| Crystal | Space group | Case | Method | Remark | Result |
|---|---|---|---|---|---|
| the aqueous oxidation of the Si-H bond of Si-H at a corner of a ten-atom cage cut from silicon and capped with H, as on a (111) face (a cluster model of silicon) by peracetic acid with HF | - | 3 further explicit waters, etchant at 1 mol/L, its parts already together, one-step oxidation | ωB97M-V/SMD//B3LYP-D4 | this method missed its lab check | ΔG‡ at 25 °C (maximum rise in G from the reactants or any prior minimum) 134.8 kJ mol⁻¹; log10 of the per-bond transition state theory rate in s⁻¹ at 25 °C with 1 M preformed etchant complex -10.8 |
| NbN | P-6m2 | Na diffusing interstitially | r2SCAN | not checked against measurements | Em along [001] 2.14 eV; migration barrier in all three dimensions 3.02 eV; solution energy at the highest saddle point, relative to bulk Na 11.95 eV |
| Zn on the Ni site at the (011) twin boundary in MnP-type NiSi | - | substituting for Ni 2.7 Å from the boundary plane, one solute atom per 0.66 nm² | r2SCAN | not checked against measurements | solute segregation energy, referenced to a substitutional site in bulk NiSi (negative values favour segregation) -0.05 eV |
| otherwise H-covered Si(110) | - | band of the antisymmetric Si-H stretch of SiH3 bonded to Ge (one mode per cell) at the reacting site after the step Si2H6(g) → SiH3* + SiH3* (at two bonded surface atoms (bare Si and bare Ge)), 1.3 nm² cell | rev-vdW-DF2 | not checked against measurements; the product may have lower forms | IR band intensity per simulation cell (electric field along the surface normal) 0.1 km/mol |
| wet-etch step in which aqueous OH⁻ breaks the SiH-Si bond at a Si(111)-like corner of the H-capped Si10 cage | - | 3 further explicit waters, etchant at 1 mol/L, associative path | ωB97M-V/SMD//B3LYP-D4 | this method missed its lab check; the change with temperature is unreliable | ΔG‡ at 80 °C (maximum rise in G from the reactants or any prior minimum) 67.9 kJ mol⁻¹; log10 of the pseudo-first-order Eyring rate constant per bond in s⁻¹ at 80 °C and 1 mol/L etchant 2.8 |
| single Zr atom adsorbed on Pd(111) | - | - | transition-state theory on RPBE with PBEsol's prefactor | the same calculation in r2SCAN+rVV10 missed its lab check on barriers; the slab's magnetism may be an artefact | hop frequency per pathway in the easiest direction at 25 °C 6.3e+10 s⁻¹; hop frequency per pathway in the easiest direction at 100 °C 1.4e+11 s⁻¹ |
| the gas-phase silylation MoCp2Cl2 + SiH4 → Mo(SiH3)CpCl2 + CpH | - | - | ωB97M-V//ωB97X-D3(BJ) | not checked against measurements | ΔH‡(298 K) relative to separated reactants on the triplet surface 190.8 kJ mol⁻¹ |
| clean rhodium (111) surface | - | ordered monolayer of the thiol C6H5F9S (R-SH → RS* + ½ H2, R = 1H,1H,2H,2H-perfluorohexyl), 2.3 molecules per nm², 1 per cell | optB88-vdW on rev-vdW-DF2 geometries | not checked against measurements | monolayer formation energy per molecule from the uncoated substrate and the vapor (negative values favorable) -2.48 eV |
| amorphous HfO2 bearing 6.7 OH groups per square nanometer | - | Sn atom (bonded to 4 Cl, and to 2 O of the surface) of intact adsorbed SnCl4, coverage 0.84 per nm² | PBEsol ΔSCF on r2SCAN+rVV10 geometries | its lab check passed, but had no case like this; one small patch, and a learned potential made the glass; its calibration, in a metal, may not carry over | BE(Sn 3d5/2) relative to E_vac of the surface prior to adsorption (single-line experimental calibration) 491.67 eV |
| bare α-Al2O3(0001) treated so that O is replaced by 2 F (7.3 per nm²) | - | recoil ejection of AlF from the surface, kick along the outward normal to the group AlF as a whole with ligands that it shared with its neighbours, which has 2 Al-O, 3 Al-F and 1 F-Al bonds to the surface and whose Al lies 1.30 Å below the highest atom, 1.37 nm² cell at 0 K, one trajectory after a recoil of 8.921 eV, the departing fragment being the kicked atoms with any ligands that hung on them, less any that have broken away | r2SCAN molecular dynamics | may be off, as the trajectory didn't conserve energy well | Δz_frag at t = 119.73 fs 3.53 angstrom; Δz_frag at t = 210.29 fs 4.00 angstrom |
| a-In–Ga–Zn–O with cation ratio In:Ga:Zn = 5:1:6 | - | In atom (bonded to 4 O; to 5 O without the defect; 2.74 Å from the defect) at interstitial H (charge -1; as a hydroxyl; nearest metals Zn at 2.2 Å, Zn at 2.4 Å, In at 2.5 Å, Zn at 2.7 Å and In at 2.7 Å) | r2SCAN | such values missed their lab check, which had only other elements; a learned potential made the glass; it may ionize in a larger cell; metals trap two of the electrons, and in HSE06 such forms are almost never as stable as charge +1 | C_Q(¹¹⁵In) 184 MHz; EFG asymmetry parameter η 0.83 |
| hydroxylated anatase TiO2(001), OH_t density = 4.7 nm⁻² (t = terminal) | - | reaction O-H* + Ti(C5Me5)(OMe)3 → O-Ti(OMe)3* + C5Me5H (first ligand exchange), 1.28 nm² cell | RPBE//r2SCAN+rVV10 | not checked against measurements | binding energy before reaction (negative if bound) 0.09 eV; reaction energy ΔE, separated reactants → separated products -0.58 eV; E_rxn at the most stable site found (separated products vs. separated reactants) -0.43 eV; reaction energy excluding product desorption (separated reactants to adsorbed products) 1.59 eV; desorption energy of the gas-phase product -2.17 eV |
| second intermediate in the aqueous cleavage of the Ti-O bond of Ti(OH)3-OSi(OH)3 (a cluster model of a silicate of Ti) by F⁻ | - | 3 further explicit waters, etchant at 1 mol/L, a path on which the metal first binds the new group; at this point: with the bond whole and a new group other than water on the metal | ωB97M-V/SMD//B3LYP-D4 | - | Ti-O Wiberg bond order (bond to the leaving group) 0.11; Ti–F Wiberg index for the newly created bond 0.48 |
| BAs (F-43m) with C on 3.12% of the B sites (1.1×10²¹ cm⁻³) | - | periodic array of neutral dopants, at the undoped r2SCAN lattice, no spin-orbit coupling | r2SCAN | the same calculation in HSE06 missed its lab check | calculated shift in band-gap energy when the undoped host is given as many electrons, balanced by a uniform positive background charge -0.010 eV; m*e,opt of the undoped host at matched carrier density with jellium compensation 0.372 m_0; unscreened plasma energy Ep of the undoped host with an equal conduction-electron density on a uniform positive background 2.06 eV |
| ferromagnetic Ni(100) with subsurface interstitial S | - | 1.8 S atoms/nm², most stable site 2.15 to 4.3 Å deep | RPBE on rescaled rev-vdW-DF2 geometries | the same calculation in rev-vdW-DF2 missed its lab check on pure metals; a host atom moved far off its site | E_abs (S reference: H2S(g) − H2(g), exothermic if < 0) 1.75 eV; relative energy vs. surface S 3.99 eV |
| hexagonal GaN | - | substitutional Mo impurity at the Ga site, charge +3 | r2SCAN + T-matrix | not checked against measurements; the defect's scattering is probably a little low; a charged defect's resonance can depend on the cell's size | lowest resonance frequency of phonon scattering from scattering phase shifts, sharp and broad resonances alike 6.9 THz |
| C | Fd-3m | Au on a lattice site, net spin 2 μB at charge +1 and 3 μB at charge 0 | HISS | the spin is unsure; such values missed their lab check | lattice relaxation energy in charge state +1, starting from the relaxed structure of charge state 0 0.19 eV; S (q = +1, from the q = 0 geometry) 5.5; effective mode energy in charge state +1, one-dimensional +1/0 configuration coordinate 35 meV; lattice relaxation energy in charge state 0, starting from the relaxed structure of charge state +1 0.18 eV; S (q = 0, from the q = +1 geometry) 5.4; effective mode energy in charge state 0, one-dimensional +1/0 configuration coordinate 33 meV |
| Ta(CO)3* dissociation into Ta(CO)2* + CO* on the nitrogen-terminated (10-11) surface of ε-TaN | - | - | r2SCAN+rVV10//rev-vdW-DF2 | the same calculation in rev-vdW-DF2 missed its lab check | reaction barrier measured from the adsorbed reactant 0.39 eV |
| added Rh atom in a-GeS2 | - | charge -1, Fermi level at mid-gap, mean over cells' lowest sites | r2SCAN+rVV10 on r2SCAN geometries | not checked against measurements; a learned potential made the glass; the guest binds to a flaw of the glass in some cells | incorporation energy with respect to bulk Rh -0.36 eV; E_sol (ref. free Rh atom) -6.15 eV |
| a-In–Ga–Zn–O with cation ratio In:Ga:Zn = 10:1:1 | - | In atom (with a share of the trapped electrons; neighbours O at 2.06, 2.15, 2.30 and 2.40 Å; H at 1.75 Å; nearest metal Ga at 3.24 Å; 1.75 Å from the defect) at an O vacancy with one H 2.7 Å away (charge -1; as H on metal; the missing O was bonded to 3 In; the metals nearest to the vacant site are Ga at 1.6 Å, In at 2.1 Å, In at 2.1 Å, In at 2.2 Å and In at 3.9 Å) | r2SCAN | a learned potential made the glass; it may ionize in a larger cell; metals trap two of the electrons, and in HSE06 such forms are almost never as stable as charge +1 | Δns in the atomic sphere relative to the same atom without the defect 0.11 |
| OH-terminated α-cristobalite SiO2(101) with 4.9 OH nm⁻² as single silanols | - | reaction Mg-O-H* + AlMe3 → Mg-O-AlMe2* + CH4 (next cycle's ligand exchange; following O-H* + MgCp2 → O-Mg(C5H5)* + CpH and then O-Mg(C5H5)* + H2O → O-Mg(OH)* + CpH; the grafted Mg is bonded to two O and one OH of the surface), 1.63 nm² cell | HSE06-D3(BJ)//r2SCAN+rVV10 | the reference surface relaxed to a lower form; the starting fragment isn't quite the equation's; the surface rearranged as it relaxed | calculated initial band gap Eg of the thin slab with its surface states 6.62 eV; highest occupied level of the slab relative to the vacuum level before the reaction -7.90 eV; slab LUMO energy relative to vacuum before the reaction step -1.29 eV; calculated E_LUMO − E_HOMO of the thin slab in the TS configuration (surface states counted) 5.75 eV; calculated thin-slab band gap with surface states for the product surface after any gaseous product has desorbed 5.78 eV; top of the slab's occupied states referenced to vacuum after the step once any gaseous product has left -7.17 eV |
| fluorinated (111) surface of cubic bixbyite In2O3 with 3.4 bridging F atoms per nm² | - | surface In atom (bonded to 4 O, and to 2 F of the adsorbate; 1.1 Å below the adsorbate-free surface's top heavy atom; one of 2 alike) beside reacted MoF6 (split into F5MoO (with O from the slab, on In) and F (on In)), coverage 0.56 per nm² | r2SCAN on r2SCAN+rVV10 geometries | other products may be lower | In Bader charge (ground state) 1.99 e; Bader charge on core-ionised In, counting the hole's positive charge 2.44 e; spread of the In 3d5/2 initial-state shifts across like atoms (highest minus lowest) 0.27 eV |
| OH⁻-mediated Sn–O bond cleavage in the SnF3-OSi(OH)3 cluster model of tin silicate in aqueous solution | - | 3 further explicit waters, etchant at 1 mol/L, hydrolysis | r2SCAN-D4/SMD//B3LYP-D4 | this method missed its lab check; the metal has fewer neighbors than in many solids, so may react far more easily than its film; the metal may hold too few waters; ωB97M-V's barriers on metals are below measured ones; forms with a further bridge, which can be much lower, were left out | ΔG‡ at 25 °C (maximum rise in G from the reactants or any prior minimum) 51.5 kJ mol⁻¹; log10 of the pseudo-first-order Eyring rate constant per bond in s⁻¹ at 25 °C and 1 mol/L etchant 3.8 |
| CH3 adsorbed on Al-terminated θ-CuAl2(001) precovered with 2.2 dmap per nm² | - | 1.83 nm² cell, dmap: 1-dimethylamino-2-propoxide | RPBE//rev-vdW-DF2 | the same calculation in rev-vdW-DF2 missed its lab check on clean surfaces; the surface itself rearranges | adsorption energy E_ads (negative = bound) -1.52 eV |
| SiC | P63mc | interstitial B at the Si core of the basal 90° Shockley partial, 4H polytype, Burgers vector 1/3⟨1-100⟩, line along ⟨11-20⟩, glide plane (0001), core structure: glide set, with the single-period reconstruction, one defect per 12.3 Å of line | HSE06 on r2SCAN geometries | not checked against measurements | charge transition level ε(+1/-1) in the bulk, relative to the VBM 2.61 eV |
| vitreous CaMgSi2O6 | - | reaction Mg-O + NH3 → Mg-NH2 + H-O of one molecule with one Mg-O bond, at one 1.99 Å bond picked as typical, with the attacked Mg bonded to 5 O, and the leaving O to 1 Si, 1 Mg and 1 Ca at angles of 101° and 114° to the bond | r2SCAN+rVV10 | this method missed its lab check on reaction energies; a learned potential made the glass; other bonds change too; the search is unsure in glasses with a metal; the product is barely a minimum | product-state energy with the free molecule plus empty glass as the zero of energy (negative = more stable) 1.83 eV |
| HF adsorbed on Al/Ru-terminated RuAl(110) | - | - | optB88-vdW//rev-vdW-DF2 | the same calculation in rev-vdW-DF2 missed its lab check | adsorption energy E_ads (negative = bound) -0.28 eV |
| a single Pt adatom on Hf(0001) | - | - | RPBE | the same calculation in r2SCAN+rVV10 missed its lab check on barriers; the slab's magnetism may be an artefact | lowest hopping diffusion barrier 0.374 eV |
| HCHO on CH2CHCH2/Ir(111) at a precoverage of 2.9 CH2CHCH2/nm² | - | 1.03 nm² cell | optB88-vdW//rev-vdW-DF2 | the same calculation in rev-vdW-DF2 missed its lab check on clean surfaces; an adsorbed state may be short-lived | change in adsorption energy relative to the clean surface (positive = weaker binding) 0.05 eV |
| amorphous Ga-Zn mixed oxide with a molar Ga-to-Zn ratio of 1:5 | - | O atom (bonded to 2 Ga and 2 Zn; 2.67 Å from the defect) at an O vacancy holding one H (charge -1; as H on metal; the missing O was bonded to 1 Ga and 3 Zn; nearest metals Ga at 1.6 Å, Zn at 1.7 Å, Zn at 2.1 Å, Zn at 2.2 Å and Zn at 3.0 Å) | LAK on r2SCAN geometries | such values missed their lab check; a learned potential made the glass; it may ionize in a larger cell; metals trap two of the electrons, and in HSE06 such forms are almost never as stable as charge +1 | electric quadrupole coupling constant C_Q of the O-17 nucleus 3.50 MHz |
| zinc-blende GaP | F-43m | O on P's site next to interstitial H, charge +1, spin 1/2, about Cs symmetry, nucleus: Ga with 4 P at 2.35 to 2.36 Å, 3.73 Å from the atom with the most spin, mean of 2 alike | HSE06 | this charge is never the stable one | integrated spin magnetization in the atom's Voronoi volume 0.019 electrons; PAW-sphere s spin population of the atom 0.004 electrons; atomic p spin population ρp (PAW sphere) 0.009 electrons; d-orbital spin population in the atom's PAW sphere 0.004 electrons |
| amorphous In-Ga-Zn oxide (In:Ga:Zn = 2:3:1) | - | Ga atom (bonded to 4 O; 3.52 Å from the defect) at an O vacancy (charge +2; the missing O was bonded to 1 In and 2 Ga; nearest metals In at 2.0 Å, Ga at 2.3 Å, Ga at 2.5 Å, Ga at 3.5 Å and Ga at 3.7 Å) | HSE06 on r2SCAN geometries | such values missed their lab check; a learned potential made the glass; includes a lasting rearrangement of the glass | ⁷¹Ga quadrupole coupling C_Q (eQV_zz/h) -9.1 MHz |